Crystal & Case & Method & Remark & Mo 3d5/2 XPS peak position on a Fermi-referenced binding-energy scale calibrated with one measured line [eV] & Mo 3d5/2 relative binding energy (substrate line set to zero) [eV] & Initial-state contribution to the Mo 3d5/2 core-level shift relative to the substrate peak [eV] & Screening component of the substrate-referenced molybdenum 3d5/2 binding-energy shift [eV] \\
\hline
adsorbate-free Mo (110) facet & surface Mo atom (bonded to H and 10 Mo, and to C and Si of the adsorbate; 0.1 Å above the adsorbate-free surface's top heavy atom; one of 2 alike) beside reacted SiMe3Cl (split into C3H9Si (on Mo) and Cl (on Mo)), coverage = 0.89/nm2 & r²SCAN ΔSCF on r²SCAN+rVV10 geometries & its lab check passed, but had no case like this; other products may be lower & 227.82 & -0.08 & 0.04 & -0.12 \\